Computed values

MgGa2Al2 (No. 15) by r2SCAN meta-GGA -> Al NQCC (absolute value) 2.11 MHz, highest pure quadrupole resonance frequency of aluminum 0.611 MHz
SrMnPdAs2 (No. 119) by r2SCAN meta-GGA -> Mn NQCC (absolute value) 13.9 MHz, highest pure quadrupole resonance frequency of manganese 3.69 MHz, electric field gradient Vzz at As 13.3 ×10²¹ V/m², As-site field-gradient asymmetry parameter 0.78, As NQCC (absolute value) 100 MHz, highest pure quadrupole resonance frequency of arsenic 54.8 MHz
Sr2Ni2In (No. 15) by r2SCAN meta-GGA -> Ni NQCC (absolute value) 2.56 MHz, highest pure quadrupole resonance frequency of nickel 1.35 MHz, electric field gradient Vzz at In -4.19 ×10²¹ V/m², In-site field-gradient asymmetry parameter 0.08, In NQCC (absolute value) 78.3 MHz, highest pure quadrupole resonance frequency of indium 13.0 MHz
BiInSnCl6 (P-31c) by r2SCAN+rVV10 -> In NQCC (absolute value) 13.2 MHz, highest pure quadrupole resonance frequency of indium 2.19 MHz, electric field gradient Vzz at Sn 1.82 ×10²¹ V/m², Sn-site field-gradient asymmetry parameter 0.00, electric field gradient Vzz at Cl -8.11 ×10²¹ V/m², Cl-site field-gradient asymmetry parameter 0.76
SrCaZnSbAs (Cmc21) by r2SCAN+rVV10 -> Ca NQCC (absolute value) 0.774 MHz, highest pure quadrupole resonance frequency of calcium 0.155 MHz, electric field gradient Vzz at Zn -2.20 ×10²¹ V/m², Zn-site field-gradient asymmetry parameter 0.60, Zn NQCC (absolute value) 6.49 MHz, highest pure quadrupole resonance frequency of zinc 1.83 MHz
SrZnPBr (No. 166) by r2SCAN+rVV10 -> Br NQCC (absolute value) 18.3 MHz, highest pure quadrupole resonance frequency of bromine 9.17 MHz
Sc3I7Br (No. 156) by r2SCAN+rVV10 -> Br NQCC (absolute value) 23.8 MHz, highest pure quadrupole resonance frequency of bromine 11.9 MHz
La2Pd4InAl (No. 164) by r2SCAN meta-GGA -> In NQCC (absolute value) 334 MHz, highest pure quadrupole resonance frequency of indium 55.6 MHz, electric field gradient Vzz at Al 3.57 ×10²¹ V/m², Al-site field-gradient asymmetry parameter 0.00, Al NQCC (absolute value) 12.6 MHz, highest pure quadrupole resonance frequency of aluminum 3.79 MHz
NaBeMnSe3 (No. 63) by r2SCAN meta-GGA -> Be NQCC (absolute value) 0.107 MHz, highest pure quadrupole resonance frequency of beryllium 0.058 MHz, electric field gradient Vzz at Mn 2.04 ×10²¹ V/m², Mn-site field-gradient asymmetry parameter 0.02, Mn NQCC (absolute value) 16.3 MHz, highest pure quadrupole resonance frequency of manganese 4.89 MHz
CuInTeS (No. 9) by r2SCAN+rVV10 -> S NQCC (absolute value) 9.37 MHz, highest pure quadrupole resonance frequency of sulfur 5.33 MHz
Sc8GeSe4S3 (No. 166) by r2SCAN meta-GGA -> S NQCC (absolute value) 1.05 MHz, highest pure quadrupole resonance frequency of sulfur 0.539 MHz
LaCoO3 (R-3c) by r2SCAN+U -> Co NQCC (absolute value) 27.2 MHz, highest pure quadrupole resonance frequency of cobalt 5.83 MHz, electric field gradient Vzz at O 9.73 ×10²¹ V/m², O-site field-gradient asymmetry parameter 0.06, O NQCC (absolute value) 6.02 MHz, highest pure quadrupole resonance frequency of oxygen 1.80 MHz
SrLaGaO4 (No. 63) by r2SCAN meta-GGA -> La NQCC (absolute value) 65.4 MHz, highest pure quadrupole resonance frequency of lanthanum 14.0 MHz, electric field gradient Vzz at Ga 4.77 ×10²¹ V/m², Ga-site field-gradient asymmetry parameter 0.01, Ga NQCC (absolute value) 19.7 MHz, highest pure quadrupole resonance frequency of gallium 9.87 MHz
MnAu6Ga (C2/m) by r2SCAN meta-GGA -> Ga NQCC (absolute value) 30.2 MHz, highest pure quadrupole resonance frequency of gallium 16.5 MHz
Pt2TiAl (No. 59) by r2SCAN meta-GGA -> Al NQCC (absolute value) 2.43 MHz, highest pure quadrupole resonance frequency of aluminum 0.699 MHz
RbAg2NbSe4 (No. 40) by r2SCAN+rVV10 -> Nb NQCC (absolute value) 12.1 MHz, highest pure quadrupole resonance frequency of niobium 2.02 MHz
ZrGa2Al6 (C2/m) by r2SCAN meta-GGA -> Ga NQCC (absolute value) 25.6 MHz, highest pure quadrupole resonance frequency of gallium 13.0 MHz
VMoO5 (No. 8) by r2SCAN+U -> Mo NQCC (absolute value) 5.26 MHz, highest pure quadrupole resonance frequency of molybdenum 1.42 MHz
AgCdMnCl6 (No. 163) by r2SCAN+U -> Mn NQCC (absolute value) 1.13 MHz, highest pure quadrupole resonance frequency of manganese 0.339 MHz, electric field gradient Vzz at Cl -12.9 ×10²¹ V/m², Cl-site field-gradient asymmetry parameter 0.78, Cl NQCC (absolute value) 25.5 MHz, highest pure quadrupole resonance frequency of chlorine 14.0 MHz
ScPt2In (P4/mmm) by r2SCAN meta-GGA -> In NQCC (absolute value) 112 MHz, highest pure quadrupole resonance frequency of indium 18.7 MHz
La5Pd2Bi (I4/mcm) by r2SCAN meta-GGA -> Bi NQCC (absolute value) 37.6 MHz, highest pure quadrupole resonance frequency of bismuth 6.26 MHz
CuCoAlO4 (No. 91) by r2SCAN+U -> Co NQCC (absolute value) 17.3 MHz, highest pure quadrupole resonance frequency of cobalt 3.57 MHz, electric field gradient Vzz at Al -0.60 ×10²¹ V/m², Al-site field-gradient asymmetry parameter 0.32, Al NQCC (absolute value) 2.13 MHz, highest pure quadrupole resonance frequency of aluminum 0.627 MHz
Ba2ScCmO6 (Fm-3m) by r2SCAN meta-GGA -> Sc NQCC (absolute value) 10.2 MHz, highest pure quadrupole resonance frequency of scandium 2.18 MHz, electric field gradient Vzz at O 5.48 ×10²¹ V/m², O-site field-gradient asymmetry parameter 0.00, O NQCC (absolute value) 3.39 MHz, highest pure quadrupole resonance frequency of oxygen 1.02 MHz
TiICl2 (No. 2) by r2SCAN+U+rVV10 -> I NQCC (absolute value) 361 MHz, highest pure quadrupole resonance frequency of iodine 104 MHz
TiNi4Ga3 (No. 123) by r2SCAN meta-GGA -> Ni NQCC (absolute value) 4.60 MHz, highest pure quadrupole resonance frequency of nickel 2.31 MHz
HfTiMn (Imma) by r2SCAN meta-GGA -> Ti NQCC (absolute value) 6.25 MHz, highest pure quadrupole resonance frequency of titanium 1.33 MHz, electric field gradient Vzz at Mn -0.64 ×10²¹ V/m², Mn-site field-gradient asymmetry parameter 0.50, Mn NQCC (absolute value) 5.08 MHz, highest pure quadrupole resonance frequency of manganese 1.46 MHz
Ba2InSbTe5 (Pnma) by r2SCAN+rVV10 -> Sb NQCC (absolute value) 111 MHz, highest pure quadrupole resonance frequency of antimony 33.1 MHz
CrHfN (No. 129) by r2SCAN meta-GGA -> Hf NQCC (absolute value) 925 MHz, highest pure quadrupole resonance frequency of hafnium 198 MHz, electric field gradient Vzz at N 1.66 ×10²¹ V/m², N-site field-gradient asymmetry parameter 0.00, N NQCC (absolute value) 0.821 MHz, highest pure quadrupole resonance frequency of nitrogen 0.615 MHz
Ba4PuNb3O12 (No. 229) by r2SCAN+U -> Nb NQCC (absolute value) 115 MHz, highest pure quadrupole resonance frequency of niobium 19.1 MHz
La3Cd2Sb3O14 (R-3m) by r2SCAN meta-GGA -> Sb NQCC (absolute value) 197 MHz, highest pure quadrupole resonance frequency of antimony 59.1 MHz
TiNi2Al3 (No. 123) by r2SCAN meta-GGA -> Ni NQCC (absolute value) 4.16 MHz, highest pure quadrupole resonance frequency of nickel 2.08 MHz
ScAsS (P4/nmm) by r2SCAN meta-GGA -> S NQCC (absolute value) 4.62 MHz, highest pure quadrupole resonance frequency of sulfur 2.31 MHz